We ran PBEsol on Ru2RhPt (P4mm) and found that its E_form is 0.0 eV per atom. When Pt substituting for Co in Nb2CoSi2 (C2/m) (1 in 6) is calculated with PBEsol, the substitution energy E_sub is 0.2 eV.